Simulation summary

* NiNaIO6 (P312, no. 149), absolute temperature 600 K: r2SCAN frequency at which the normalised accumulated lattice thermal conductivity reaches 50% 92 cm-1, frequency at which the normalised accumulated lattice thermal conductivity reaches 90% 217 cm-1
* Co20Mn3B6 (Fm-3m, no. 225), absolute temperature 300 K: r2SCAN frequency at which the normalised accumulated lattice thermal conductivity reaches 50% 74 cm-1, frequency at which the normalised accumulated lattice thermal conductivity reaches 90% 166 cm-1